Computed values

Calculations on CH$_3$O on CH$_2$CHCH$_2$/Rh(211) at a precoverage of 2.8 CH$_2$CHCH$_2$/nm² (cell cross-section 1.07 nm^2) with rev-vdW-DF2 yield a shortest O-Rh distance (adsorbate O, surface Rh) of 2.09 angstrom, a maximum C–H bond distance in the adsorbate of 1.11 angstrom and a C–O bond length in the adsorbate of 1.43 angstrom.